[derived from G0W0@HSE06] Ta4O7Cl5 (Pmmm, orthorhombic), start: HSE06: one-shot GW bandgap correction ΔEg on top of HSE06 = 1.14 eV
[DFT (r2SCAN)] LaPtO3 (P2_1/c, monoclinic): V/N = 14 Å3/atom
[hybrid DFT (HSE06)] BiHf2O3F5 (Cm, monoclinic): calculated Eg^dir = 5.37 eV, ρ_calc = 8.38 g/cm³, decomposition energy ΔEd (compound minus competing phases) = 134 meV per atom
[DFT (r2SCAN)] L12 scandium trialuminide (Pm-3m, cubic): ρ_calc = 3.06 g/cm³, decomposition energy ΔEd (compound minus competing phases) = -83 meV per atom, E_coh = 4.18 eV/atom, electronic density of states at the Fermi level N(EF) = 0.30 per eV per atom; vs experiment: density = 3.032 g/cm³ (X-ray density)
[DFT-PBE] Ti2C3 (I-43d): ρ_calc = 4.61 g/cm³, decomposition energy ΔEd (compound minus competing phases) = 531 meV per atom, E_coh = 6.96 eV/atom, electronic density of states at the Fermi level N(EF) = 0.52 per eV per atom
[PET-MAD] Ba4GeSiO4 (Pmn2_1, orthorhombic), temperature: 1600: average linear CTE (300–1600 K, MD with a universal MLIP) = 28.1 10⁻⁶/K, max-to-min spread Δα of the unit-cell axial expansivities between 300 and 1600 K in MD simulations using a universal potential = 62.8 10⁻⁶/K
[DFT (r2SCAN)] Cs2CuF4 (I4/mmm, tetragonal): V/N = 19 Å3/atom
[PBE0] caesium hexafluorogermanate (Fm-3m, cubic): calculated band gap = 9.4 eV
[DFT (r2SCAN)] SrPa2O6 (Immm, orthorhombic): V/N = 14 Å3/atom
[DFT-PBE] SmPd2Al3 (P6/mmm, hexagonal): heat of formation = -0.8 eV/atom
[DFT (r2SCAN)] FeCo2Pd (I-4, tetragonal): maximum local moment m_max = 3.10 μ_B, Js = 1.67 T, spin polarization ratio at the Fermi energy (absolute value) = 64 %, energy by which FM order is favored over the best competing order = 125.4 meV per magnetic atom
[DFT (r2SCAN)] Na2BiF6 (P4_2/mnm, tetragonal): V/N = 15 Å3/atom